DFT results

Task: estimate the DFT (r2SCAN) result for a substitutional Ga impurity at the Cd site (next to 1 S, 2 Se and 1 Te) in ordered CdS$_{0.2}$Se$_{0.2}$Te$_{0.6}$ in P1 (1 of 15 replaced).
Answer: substitution energy 1.2 eV

Task: estimate the hybrid DFT (HSE06) result for a substitutional Ga impurity at the Si site in Mn5Si3-type Zr$_{5}$Si$_{3}$ (1 of 12 replaced).
Answer: substitution energy 0.8 eV

Task: estimate the hybrid DFT (HSE06) result for a substitutional Sb impurity at the Te site (site 3 of 4) in TaMo$_{3}$S$_{4}$Te$_{4}$ in Pm (1 of 8 replaced) (remark: doubtful: it includes the strain energy of another functional's geometry).
Answer: substitution energy 1.1 eV

Q: What does DFT (LDA) give for Pt substituting for Cu in TiCu2Ga in Fm-3m (1 in 16) (remark: doubtful: it includes the strain energy of another functional's geometry)?
A: The substitution energy is -1.2 eV.

Q: What does PET-MAD-S 1.6 (machine-learned potential) give for a substitutional S impurity at the Te site in Ba$_{2}$GeTe$_{2}$F$_{2}$ in P-4m2 (1 of 8 replaced)?
A: The substitution energy is -0.4 eV.

Task: estimate the PET-OMAD-S (machine-learned potential) result for a substitutional Sn impurity at the Ge site in ordered BeGeP$_{0.5}$As$_{1.5}$ in C2 (1 of 8 replaced).
Answer: substitution energy 0.2 eV

Task: estimate the SCAN+rVV10 result for a substitutional S impurity at the Ru site in FeSi-type ruthenium monosilicide in P2$_{1}$3 (1 of 16 replaced) (remark: doubtful: it includes the strain energy of another functional's geometry).
Answer: substitution energy 3.8 eV

Q: What does DFT (r2SCAN) give for a substitutional Sb impurity at the S site (next to 6 Sr) in Sr$_{4}$PbS$_{5}$ in I4/mmm (1 of 25 replaced)?
A: The substitution energy is 4.4 eV.

Task: estimate the AM05 result for a substitutional Cd impurity at the Ag site in LiAgAl$_{2}$Se$_{4}$ in I-42m (1 of 5 replaced) (remark: doubtful: it includes the strain energy of another functional's geometry).
Answer: substitution energy 0.8 eV

Q: What does DFT-PBEsol give for a substitutional In impurity at the Mg site (next to 2 Au, 8 Mg and 2 Pd) in Mg$_{8}$PdAu$_{2}$ in Immm (1 of 32 replaced)?
A: The substitution energy is 0.1 eV.

Q: What does DFT-PBEsol give for a substitutional As impurity at the Te site in Ge$_{7}$S$_{2}$Se$_{4}$Te in R3m (1 of 4 replaced) (remark: doubtful: it relaxed to a cell whose proportions differ from the given one's by over 8%)?
A: The substitution energy is 0.3 eV.

Task: estimate the DFT (r2SCAN) result for a substitutional Sb impurity at the Sn site in Sc$_{2}$Pd$_{2}$Sn in P4/mbm (1 of 6 replaced) (remark: doubtful).
Answer: substitution energy -0.2 eV